Crystal; Symmetry; Theory; Remark; Electronic thermal conductivity by Wiedemann Franz at 300 K [W/(m K)]; Bulk over shear modulus; Longitudinal sound speed [km/s]; Transverse sound speed [km/s]; Mean sound speed [km/s]; Debye temperature [K]; Minimum lattice thermal conductivity [W/(m K)]
Pd2 Zr1; No. 139; r²SCAN; metallic, and in good metals electrons carry most of the heat; 46; 5.21; 4.55; 1.78; 2.01; 233; 0.68